With r²SCAN, we obtain for HfWSi (Pnma) a density of 13.15 g/cm^3, a formation energy ΔEcp relative to the most competing phases of -34 meV per atom, a cohesive energy of the solid of 6.99 eV atom⁻¹ and an electronic density of states at the Fermi level N(EF) of 0.36 per eV per atom.
With r2SCAN+U, we obtain for PbCuAsO4 (P-1) a density of 6.33 g/cm^3 and a formation energy ΔEcp relative to the most competing phases of -2 meV per atom.
Calculations on La₂NiCu₃ (No. 44) with r²SCAN yield a density of 7.21 g/cm^3, a formation energy ΔEcp relative to the most competing phases of 10 meV per atom, a cohesive energy of the solid of 4.24 eV atom⁻¹ and an electronic density of states at the Fermi level N(EF) of 0.76 per eV per atom.
Calculations on Ca3AlAs3 (Pnma) with r²SCAN yield a density of 3.59 g/cm^3, a formation energy ΔEcp relative to the most competing phases of -30 meV per atom and a cohesive energy of the solid of 3.90 eV atom⁻¹.
Calculations on LuMn2Si2 (I4/mmm) with r²SCAN yield a density of 7.46 g/cm^3, a formation energy ΔEcp relative to the most competing phases of -49 meV per atom, a cohesive energy of the solid of 4.64 eV atom⁻¹ and an electronic density of states at the Fermi level N(EF) of 0.37 per eV per atom.
Calculations on Cu₂Ga₂Te₃Se (No. 5) with r²SCAN yield a density of 5.84 g/cm^3, a formation energy ΔEcp relative to the most competing phases of 12 meV per atom and a cohesive energy of the solid of 3.24 eV atom⁻¹.
With r²SCAN, we obtain for Sc₁₂Co₆Te (No. 204) a density of 4.65 g/cm^3, a formation energy ΔEcp relative to the most competing phases of 53 meV per atom, a cohesive energy of the solid of 4.44 eV atom⁻¹ and an electronic density of states at the Fermi level N(EF) of 0.58 per eV per atom.
With r²SCAN, we obtain for Ag2AlBS4 (I-4) a density of 4.25 g/cm^3, a formation energy ΔEcp relative to the most competing phases of 28 meV per atom and a cohesive energy of the solid of 4.03 eV atom⁻¹.